{"formula": "tetragonal Ni₂Pt₃Fe₅", "sg": "P4/mmm, tetragonal", "case": "at 5 GPa", "xc": "PBEsol", "lattice constant a [Å]": 2.608, "lattice constant c [Å]": 17.87, "density [g/cm³]": 13.41, "mean distance to the nearest neighbour [Å]": 2.523, "shortest distance from Fe to its first shell of neighbours [Å]": 2.466, "longest distance from Fe to its first shell of neighbours [Å]": 2.639}
{"formula": "orthorhombic SrGe₆N₈", "sg": "Imm2, orthorhombic", "case": "on the lattice of SrSi6N8", "xc": "GLLB-SC", "hole mass (harmonic mean over directions) [m_e]": 1.367}